Crystal	Symmetry	System	Theory	Result	measured
KLi3F4	Pm-3m	-	r²SCAN	V/N 12 Å³/atom	-
GaAlN2	P3m1	+2.4% biaxial strain in the (0001) plane	PET-OMat-S (machine-learned potential)	energy relative to the unstrained structure 16.25 meV per atom; average in-plane stress (tensile positive) 9.307 GPa	-
HgS	P63/mmc	-	GGA-PBEsol	crystallographic density D<sub>x</sub> 9.222 g/cm3; average distance from each atom to its closest neighbor 2.758 angstrom; cell parameter a 3.831 angstrom; c 6.592 angstrom; shortest Hg nearest-neighbor distance 2.758 angstrom	HgS (phase not stated): density 8.1 g/cm³
LaCu<sub>2</sub>	P6/mmm, hexagonal	-	r²SCAN	basal-plane resistivity scaling figure of merit (ρ<sub>0λ</sub>) 9.925 10⁻¹⁶ Ω m²; c-axis resistivity–mean free path product 15.84 10⁻¹⁶ Ω m²	-
CaCu<sub>2</sub>Si<sub>2</sub>	I4/mmm, tetragonal	-	GGA-PBEsol	phonon-limited basal-plane resistivity at 300 K 9.587 μΩ·cm; phonon-induced electrical resistivity in the c direction at 300 K 6.684 μΩ·cm; electron-phonon coupling constant λ 0.262; 300 K electron mean free path 14.86 nm	-
rock-salt BaS	Fm-3m	-	r²SCAN	harmonic mean of the directional hole effective masses 0.601 m₀	-
Sc<sub>3</sub>Rh<sub>2</sub>Au	P-3m1, trigonal	-	PET-OMAD-S (machine-learned potential)	bulk modulus K 129 GPa	-
MgZn3Se4	Cm	-	PBE+D3	E<sub>f</sub> -0.8 eV per atom	-